Computed values

r2SCAN meta-GGA run on TiAl3 (space group I4/mmm), La impurity, rich limits from the elemental reference phases or the onset of spontaneous vacancy formation, neglecting secondary compound phases (remark: this method missed its lab check) finished: equilibrium activation energy for diffusion by the Al vacancy mechanism, relative to its most stable site (Ti-rich limit) = 2.76 eV, equilibrium activation energy Q for diffusion via Al vacancies in the Al-rich limit, measured from its lowest-energy site = 4.74 eV